Calculated properties

We ran MS-PBEl on FeNi2Pt4 in Immm (remark: doubtful: it includes the strain energy of another functional's geometry) and found that its energy of mixing from FeNi6 and FePt6 in the Immm structure is -96.81 meV/atom.